First-principles data

CaBi₂TiO₆ (R3, no. 146), Zn atom occupying a Bi lattice site (ZnBi) (3-fold site), 1/6 substitution
functional: sX-LDA
calculated widest band gap in the vicinity of the Fermi level: 2.362 eV
calculated gap between the highest occupied and lowest unoccupied levels: 0.965 eV
total magnetic moment per cell: 1 Bohr magnetons
maximum local spin moment: 0.303 Bohr magnetons

ordered Ta₀.₄₃₇₅Nb₀.₅₆₂₅ (Pm3̄m, no. 221), neutral missing Nb atom (VNb) (next to 1 Nb and 7 Ta), niobium-rich, 32 atoms/cell
functional: r²SCAN
defect formation energy: 3.15 eV

Ca₅AuSi₂ (Fmmm, no. 69), Al atom occupying a Si lattice site (AlSi), 1/8 substitution
functional: HSE06
D(E) averaged from about 0.4 eV below to about 0.4 eV above EF: 0.470 states/eV per atom

HfZr2Ga2 (P4/mbm), (100) surface, 3.6 Å film
functional: r²SCAN
surface formation energy: 2.25 J m-2

Sr3Ti2RuO9 (Cmmm), Nb substituting for Ti, 1 in 4
functional: HSE06
D(E) averaged from about 0.4 eV below to about 0.4 eV above EF: 0.010 states/eV per atom
total magnetic moment per cell: 3 Bohr magnetons
maximum local spin moment: 1.069 Bohr magnetons

ZnIn₈(101) surface (I4/mmm, no. 139), 8.2 Å slab
functional: PBEsol
work function: 3.97 eV

Sc₄IrCu₂In (R3̄m, no. 166)
functional: PET-OMat-S (machine-learned potential)
lowest ω_opt(Γ) (< 0 if imaginary): 60.72 1/cm

PdZn₅(101̄0) surface (P6̄2m, no. 189), 4.1 Å slab
functional: PBEsol
surface formation energy: 1.24 J m-2

A15 Mo₃Ir, Hf atom occupying a Mo lattice site (HfMo), dopant: Hf, 16.7%
functional: AM05
D(E) averaged from about 0.4 eV below to about 0.4 eV above EF: 0.988 states/eV per atom

ScIn₄AlN₆ (C2, no. 5), neutral Sc on the In site (ScIn) (site 4 of 4), vs. pure elements, 36 atoms/cell
functional: r²SCAN+D3(BJ)
remark: doubtful: it includes the strain energy of another functional's geometry
defect formation energy: -3.53 eV

Ti2ZnGa (P4/mmm), neutral Ga-on-Ti antisite, 32-atom cell, from the pure elements
functional: r²SCAN
defect formation energy: 0.41 eV

In₂GeTe₆(100) surface (C2/c, no. 15), 12.4 Å slab
functional: vdW-DF2
conduction band minimum below the vacuum level: 4.82 eV

CdIn₂S₂Se₂ (C2, no. 5), neutral missing Cd atom (VCd), vs. pure elements, 35 atoms/cell
functional: PBEsol+D3(BJ)
remark: doubtful: it includes the strain energy of another functional's geometry
defect formation energy: 3.68 eV

Mg₃Rh₂Zn₄ (C2/m, no. 12)
functional: optB88-vdW
D(E) averaged from about 0.2 eV below to about 0.2 eV above EF: 0.336 states/eV per atom

CoCu2Al2 (I4mm), (110) surface, 6.3 Å film
functional: r²SCAN
magnetic moment: 0.26 Bohr magnetons per atom

InBiO₄ (Cmmm, no. 65), N atom occupying an O lattice site (NO) (next to 2 Bi and 1 In), 1/16 substitution
functional: PBEsol
ΔE_sub: 4.30 eV

Hf₄Ni₃P₈ (P4̄m2, no. 115), Zr atom occupying a Hf lattice site (ZrHf) (10-fold site), dopant: Zr, 25%
functional: LDA+SOC
D(E) averaged from about 0.4 eV below to about 0.4 eV above EF: 0.412 states/eV per atom

SrCuBi (P-6m2)
functional: r²SCAN+rVV10+SOC
D(E) averaged from about 0.2 eV below to about 0.2 eV above EF: 0.231 states/eV per atom
average vF: 3.838 10⁵ m/s

Zn2SeO3 (Pn-3m)
functional: mBEEF
remark: doubtful: the cell and its end members may not have kept one structure
formation energy referenced to the Fm3̄m phases of ZnO₂ and ZnSe₂: 133.7 meV atom⁻¹

KCu3Se2 (C2/m), neutral K interstitial, 36-atom cell, from the pure elements
functional: r²SCAN+D4+SOC
remark: doubtful: it includes the strain energy of another functional's geometry
defect formation energy: 1.60 eV

Cu3Si (Pmmn), Ag substituting for Cu (site 1 of 2), 1 in 24
functional: PBEsol
lattice constant a: 4.091 Å
b lattice parameter: 5.158 Å
lattice parameter c: 4.453 Å
avg. dopant–NN distance (12 neighbors): 2.626 Å
ΔV_atom/V_atom: 1.800 %

Pt11In5 (P2/m)
functional: r²SCAN
lattice constant a: 5.693 Å
b lattice parameter: 4.076 Å
lattice parameter c: 11.40 Å

B3 lithium chloride, Cd atom occupying a Li lattice site (CdLi), 1/27 substitution
functional: HSE06
remark: doubtful: it includes the strain energy of another functional's geometry
ΔE_sub: 3.73 eV

MgCu4P2 (P42/mnm)
functional: r²SCAN
lattice constant a: 7.114 Å
lattice parameter c: 3.747 Å
crystal density: 5.962 g/cc
mean nearest-neighbour (NN) spacing: 2.341 Å
min. internuclear distance: 2.278 Å